First-principles data

Q: What does rev-vdW-DF2 give for solid Ru(C11H16N)2 (molecular crystal, space group P21212, 2 formula units per primitive cell, hypothetical packing copied from the Fe analogue)?
A: The mean Ru-C bond length is 2.199 Å, the shortest intermolecular H-H contact is 2.16 Å, the shortest intermolecular C-H contact is 2.81 Å and the shortest intermolecular C-C contact is 3.42 Å.